SnGe3C2 (P3m1), +0.8% biaxial strain in the (0001) plane by r²SCAN -> density of states within about 0.2 eV of the Fermi energy 0.112 states/eV per atom, strain energy 1.511 meV/atom, average in-plane normal stress (+ tensile, − compressive) 1.824 GPa
ZrMoS4 (Cm) by rVV10 -> density of states within about 0.2 eV of the Fermi energy 0.635 states/eV per atom
V2IrC (R-3m) by PBEsol -> density of states within about 0.2 eV of the Fermi energy 0.709 states/eV per atom, average electron speed at the Fermi level 3.605 10⁵ m/s, arithmetic mean of the Voigt and Reuss shear moduli 147.1 GPa, Hill Young's modulus E_H 378.5 GPa, elastic stiffness constant C11 535.9 GPa, elastic stiffness constant C12 160.4 GPa
PdCuSc2 (Fm-3m), on the lattice of PdCuAl2 by HSE06 -> density of states within about 0.2 eV of the Fermi energy 0.414 states/eV per atom, average electron speed at the Fermi level 7.552 10⁵ m/s
VPd3Se4 (P-43m), on the lattice of VNi3Se4 by r²SCAN -> density of states within about 0.2 eV of the Fermi energy 0.965 states/eV per atom
Sc3WO (Pm-3m) by N12-SX -> density of states within about 0.2 eV of the Fermi energy 0.528 states/eV per atom
Ti2TaBi (P4/mmm) by PBEsol -> density of states within about 0.2 eV of the Fermi energy 0.756 states/eV per atom, average electron speed at the Fermi level 3.391 10⁵ m/s, arithmetic mean of the Voigt and Reuss shear moduli 68.92 GPa, Hill Young's modulus E_H 176.3 GPa, elastic stiffness constant C11 215.1 GPa, elastic stiffness constant C12 105.0 GPa
Co2Ni2GeSi (P4mm) by PBEsol -> density of states within about 0.2 eV of the Fermi energy 1.177 states/eV per atom, spin polarisation in the vicinity of the Fermi level -38.34 %, arithmetic mean of the Voigt and Reuss shear moduli 49.75 GPa, Hill Young's modulus E_H 138.0 GPa, elastic stiffness constant C11 231.3 GPa, elastic stiffness constant C12 200.5 GPa
SrAuSn (P4/nmm) by PBEsol -> density of states within about 0.2 eV of the Fermi energy 0.575 states/eV per atom, arithmetic mean of the Voigt and Reuss shear moduli 19.33 GPa, Hill Young's modulus E_H 50.86 GPa, elastic stiffness constant C11 80.44 GPa, elastic stiffness constant C12 20.36 GPa, elastic stiffness constant C13 34.48 GPa
vanadium ditelluride (P-3m1) by PBEsol -> density of states within about 0.2 eV of the Fermi energy 0.899 states/eV per atom, average electron speed at the Fermi level 1.864 10⁵ m/s, spin polarisation in the vicinity of the Fermi level 69.29 %, max. atomic spin moment m_s 1.303 Bohr magnetons
MoCr2Al (Fm-3m) by PBEsol -> density of states within about 0.2 eV of the Fermi energy 0.483 states/eV per atom, average electron speed at the Fermi level 2.151 10⁵ m/s, spin polarisation in the vicinity of the Fermi level -9.06 %, arithmetic mean of the Voigt and Reuss shear moduli 101.2 GPa, Hill Young's modulus E_H 259.6 GPa, elastic stiffness constant C11 308.9 GPa
Ir5RhSi4 (C2/m), +1.2% biaxial strain in the (001) plane by PBEsol -> density of states within about 0.2 eV of the Fermi energy 0.228 states/eV per atom, strain energy 6.411 meV/atom, average in-plane normal stress (+ tensile, − compressive) 6.035 GPa
BaCdPt2Al (I-4m2), on the lattice of BaCdPt2In by r²SCAN -> density of states within about 0.2 eV of the Fermi energy 0.459 states/eV per atom
Pt2CdGa (P4/mmm) by AM05 -> density of states within about 0.2 eV of the Fermi energy 0.323 states/eV per atom
In3Te4 (R-3m), -1% biaxial strain in the (0001) plane by HISS -> density of states within about 0.2 eV of the Fermi energy 0.191 states/eV per atom
Zn2In (Pmmn) by PBEsol -> density of states within about 0.2 eV of the Fermi energy 0.353 states/eV per atom, orientationally averaged unscreened plasma frequency 9.514 eV, direction-averaged ρλ 7.541 10⁻¹⁶ Ω m²
TaSi4C3Ge2 (Cm) by HSE12 -> density of states within about 0.2 eV of the Fermi energy 0.209 states/eV per atom
AgPt5 (C2/m) by BLYP -> density of states within about 0.2 eV of the Fermi energy 1.429 states/eV per atom
Au3Sn (Pmmn) by MS-B86bl -> density of states within about 0.2 eV of the Fermi energy 0.244 states/eV per atom
NbTaSi2C4 (P3m1), -2.4% uniaxial strain along [11-20] by r2SCAN+SOC -> density of states within about 0.2 eV of the Fermi energy 0.360 states/eV per atom, strain energy 7.988 meV/atom, σ (uniaxial, tension positive) -8.769 GPa
Ta4Pd5Pt (Cmmm) by HSE12 -> density of states within about 0.2 eV of the Fermi energy 0.447 states/eV per atom
Sc2Pt3Zn (P-3m1) by r²SCAN -> density of states within about 0.2 eV of the Fermi energy 0.489 states/eV per atom, orientationally averaged unscreened plasma frequency 6.222 eV, basal-plane Drude plasma energy ħω_p 6.298 eV, intraband plasma energy for polarisation parallel to the c axis 6.066 eV, direction-averaged ρλ 9.649 10⁻¹⁶ Ω m², ρλ figure of merit for basal-plane transport 9.363 10⁻¹⁶ Ω m²
ScRhZn2 (I4/mmm), on the lattice of ScRhCu2 by r²SCAN -> density of states within about 0.2 eV of the Fermi energy 0.246 states/eV per atom, average electron speed at the Fermi level 8.190 10⁵ m/s, orientationally averaged unscreened plasma frequency 5.697 eV, basal-plane Drude plasma energy ħω_p 6.070 eV, intraband plasma energy for polarisation parallel to the c axis 4.869 eV, direction-averaged ρλ 12.95 10⁻¹⁶ Ω m²
Sc2InAlC (P4/mmm) by rMS-RPBEl -> density of states within about 0.2 eV of the Fermi energy 0.172 states/eV per atom
W2TiSiC4 (P3m1), +2% biaxial strain in the (0001) plane, other dimensions held by BEEF-vdW -> density of states within about 0.2 eV of the Fermi energy 0.511 states/eV per atom, strain energy 12.88 meV/atom, average in-plane normal stress (+ tensile, − compressive) 8.048 GPa
Mo2CuAl (I4/mmm), on the lattice of V2CuAl by BLYP -> density of states within about 0.2 eV of the Fermi energy 0.515 states/eV per atom, average electron speed at the Fermi level 5.584 10⁵ m/s
TaTiMn (Imma) by WC -> density of states within about 0.2 eV of the Fermi energy 0.733 states/eV per atom
HfTaMo2 (P4/mmm) by WC -> density of states within about 0.2 eV of the Fermi energy 1.208 states/eV per atom, average electron speed at the Fermi level 4.644 10⁵ m/s
HfPdIn (Cmcm) by LDA -> density of states within about 0.2 eV of the Fermi energy 0.586 states/eV per atom
ZrTiMoCu (F-43m) by MS-PBEl -> density of states within about 0.2 eV of the Fermi energy 0.750 states/eV per atom, average electron speed at the Fermi level 3.740 10⁵ m/s
Pd2Au (I4/mmm) by HSE06 -> density of states within about 0.2 eV of the Fermi energy 0.682 states/eV per atom, average electron speed at the Fermi level 4.934 10⁵ m/s
Ag2RhCu (P4mm), on the lattice of Ir2RhCu by HSE06 -> density of states within about 0.2 eV of the Fermi energy 0.547 states/eV per atom, average electron speed at the Fermi level 5.330 10⁵ m/s